Calculated properties

[transition-state theory on HSE06-D3(BJ)//r2SCAN+rVV10 with a ωB97M-V cluster correction] β-Si3N4(0001) surface with 6.0 NH2/nm² and 6.0 NH/nm², reaction Si-N-H* + Ti(NMe2)4 → Si-N-Ti(NMe2)3* + HNMe2 (next cycle's ligand exchange; following N-H* + SiCl4 → N-SiCl3* + HCl and then N-SiCl3* + NH3 → N-SiCl2(NH2)* + HCl and then N-SiCl2(NH2)* + NH3 → N-SiCl(NH2)2* + HCl and then N-SiCl(NH2)2* + NH3 → N-Si(NH2)3* + HCl; the grafted Si is bonded to one NH of the surface), lateral cell size 1.50 nm² (remark: r2SCAN+rVV10 missed its lab check on barriers): log10(k/s⁻¹) from the adsorbed state at 100 °C = 2.5, log10(k/s⁻¹) from the adsorbed state at 200 °C = 4.5, log10(k/s⁻¹) from the adsorbed state at 300 °C = 5.8, log10(k/s⁻¹) from the adsorbed state at 400 °C = 6.7
[LAK on r2SCAN geometries] In2O3 (Ia-3) with P on 3.12% of the In sites (9.5×10²⁰ cm⁻³), periodic array of neutral dopants, site beside 6 O, at the undoped r2SCAN lattice, site symmetry 2, no spin-orbit coupling (remark: the same calculation in HSE06 missed its lab check): theoretical shift in bandgap energy from the undoped to the doped crystal (host-like band edges) = -0.071 eV
[r2SCAN ΔSCF on r2SCAN+rVV10 geometries] hydroxylated wurtzite ZnO(10-10) slab with surface densities of 3.0 terminal OH, 3.0 bridging OH and 3.0 H2O per nm², C atom (in C8H24N4Ta; bonded to 3 H and N; one of 8 alike) of the adsorbed product of the step O-H* + Ta(NMe2)5 → O-Ta(NMe2)4* + HNMe2, adsorption density 0.75 nm⁻² (remark: its lab check passed, but had no case like this; the product may have lower forms): EB(C 1s) (adsorbate-free surface E_vac = 0, calibrated to one experimental line) = 289.81 eV
[binary-encounter-Bethe (BEB) theory on G0W0 levels//ωB97X-D3(BJ)] gaseous Se(OH)(OtBu), name: (tert-butoxo)(hydroxo)selenium (remark: this method missed its lab check): maximum total electron-impact ionization cross section = 19.4 Å²
[r2SCAN+rVV10] Rh(111) with 4.0×10¹⁴ Br/cm² on its terrace, etch step *RhBr2 + *Br → RhBr3(g) (the Rh is an adatom, and takes Br from the terrace), A = 0.99 nm² per surface cell (remark: not checked against measurements; a higher saddle may lie on the way; r2SCAN+rVV10's magnetism here may be an artefact; the saddle may be that of another motion): activation energy = 0.25 eV, barrier for the reverse step, starting from the adsorbed products = 0.26 eV
[r2SCAN] amorphous In-Ga oxide (In:Ga = 2:1), O atom (bonded to 3 In; 2.75 Å from the defect) at an O vacancy holding two H (charge 0; as two H on metals; the missing O was bonded to 2 In and 1 Ga; nearest metals Ga at 1.9 Å, In at 2.0 Å, In at 2.1 Å, In at 3.4 Å and In at 3.8 Å) (remark: such values missed their lab check; a learned potential made the glass; the structure isn't a minimum in HSE06; includes a lasting rearrangement of the glass): ¹⁷O quadrupolar coupling constant C_Q = 3.75 MHz, η (EFG) = 0.83
[HSE06] ordered Hf0.5Zr0.5O2 (Pc), magnesium on the hafnium site adjacent to lanthanum on the hafnium site (Mg_Hf–La_Hf), polar orthorhombic phase, Hf and Zr in alternate (001) planes, charge 0, spin 1/2, about C1 symmetry, nucleus: Hf with 8 O at 2.04 to 2.58 Å, 2.58 Å from the atom with the most spin (remark: a lower, rearranged state exists; the isotropic part lacks core polarization): smallest-magnitude principal value of the ¹⁷⁷Hf hyperfine tensor = -10.2 MHz, intermediate-magnitude principal value of the ¹⁷⁷Hf hyperfine tensor = -11.0 MHz, largest-magnitude principal value of the ¹⁷⁷Hf hyperfine tensor = -12.1 MHz
[PBEsol ΔSCF on r2SCAN+rVV10 geometries] pristine β-Ga2O3(010), surface Ga atom (bonded to 3 O, and to F of the adsorbate; 0.1 Å below the adsorbate-free surface's top heavy atom; Ga-O 1.76 to 1.87 Å, Ga-adsorbate F 1.97 Å) beside reacted HF (split into F (on Ga) and H (on O)), adsorption density 0.73 nm⁻² (remark: its lab check passed, but had no case like this; the surface is metastable, as it has a lower form; its calibration, in a metal, may not carry over; other products may be lower): EB(Ga 2p3/2) (adsorbate-free surface E_vac = 0, calibrated to one experimental line) = 1123.19 eV
[harmonic transition-state theory on RPBE//rev-vdW-DF2] reaction Ni(CH2CHCH2)(Cp)* → Ni(cyclo[CCHCHCHCH])(CH2CHCH2)* + H* on Ni-terminated δ-Ni2Si(100) (axes b < a < c) precovered with 4.8 I per nm², lateral cell area: 1.05 nm² (remark: the layer rearranges into a higher form than its reference, and a lower one may exist; may be too fast, as any rise to the separated fragments isn't counted): log10(reaction probability per collision from the gas) at 300 °C, site blocking by the layer ignored = -36.1
[rev-vdW-DF2] reaction Ni(tmeda)Cl2* → NiCl2* + tmeda* on Ni/Si-terminated NiSi(111) precovered with 5.2 CH3 per nm², 1.54 nm² cell, tmeda: tetramethylethylenediamine (remark: this method missed its lab check on clean surfaces' barriers; DFT didn't follow the whole path): activation energy from the adsorbed reactant = 0.92 eV, saddle-point energy with respect to the gaseous reactant = 0.31 eV
[binary-encounter-Bethe (BEB) theory on G0W0 levels//ωB97X-D3(BJ)] gaseous MgEt(OH), name: ethyl(hydroxo)magnesium (remark: this method missed its lab check): maximum total electron-impact ionization cross section = 11.4 Å²
[rev-vdW-DF2] the reaction Ir(EtCp)(CO)2* → Ir(cyclo[C(CHCH3)CHCHCHCH])(CO)2* + H* on Ir(111) precovered with 5.6 CO per nm², 1.61 nm² cell (remark: this method missed its lab check on clean surfaces' barriers; it binds differently on the clean surface): transition-state energy relative to that on the clean surface, both referenced to the gas phase = 1.14 eV
[DD-PBE0 on HSE06 geometries] m-zirconium(IV) oxide, interstitial hydrogen adjacent to magnesium on the zirconium site (H_i–Mg_Zr), charge 0, spin 1/2, about C1 symmetry, nucleus: O with 1 Mg at 2.12 Å and 3 Zr at 2.15 to 2.26 Å, 2.61 Å from the atom with the most spin (remark: this charge is never the stable one): ¹⁷O Fermi contact term = -4.60 MHz, ¹⁷O anisotropic hfi parameter (A∥ − a)/2 = -5.38 MHz, spin density integrated over the atom's Voronoi cell = 0.029 electrons
[PBEsol on HSE06 geometries] Si3N4 on the polar faces of Al0.25Ga0.75N, N dangling bond (backed by two Si and one Ga) (charge 0; spin moment 1 μB; 1.3 Å into the amorphous Si3N4 from the interface at the metal face (0001) of Al0.25Ga0.75N; nearest its centre are N at 0.0 Å, Si at 1.7 Å and Si at 1.8 Å) in a stack (remark: atoms' shifts narrowly missed their lab check; one small model of the interface; the carrier is trapped on other atoms nearby): defect-induced N 1s BE shift in the initial-state approximation (one atom, 0.0 Å from the defect center) = -1.38 eV, defect-induced Si 2p BE shift in the initial-state approximation (one atom, 1.7 Å from the defect center) = -0.56 eV, defect-induced Si 2p BE shift in the initial-state approximation (one atom, 1.8 Å from the defect center) = -0.85 eV, defect-induced Ga 2p BE shift in the initial-state approximation (one atom, 2.0 Å from the defect center) = -0.48 eV, defect-induced N 1s BE shift in the initial-state approximation (one atom, 2.6 Å from the defect center) = 0.27 eV, defect-induced N 1s BE shift in the initial-state approximation (one atom, 2.8 Å from the defect center) = 0.28 eV
[LAK on r2SCAN geometries] amorphous InGaZnO_x (In/Ga/Zn molar ratio 3/2/1), O atom (bonded to 1 In and 2 Ga at 1.84 to 2.19 Å), quenched structure 6, no defects (remark: such values missed their lab check; a learned potential made the glass): ¹⁷O quadrupolar coupling constant C_Q = 4.89 MHz
[r2SCAN] rhodium aluminide (RhAl) (Pm-3m), vacancy-mediated iron diffusion, Rh-site substitutional–vacancy pair, vacancy also on the Rh site (remark: not checked against measurements; an upper bound; activation energies built on it missed their lab check): migration barrier in all three dimensions = 3.44 eV, peak energy of the highest impurity–vacancy exchange step, measured from the most strongly bound impurity–vacancy pair = 3.17 eV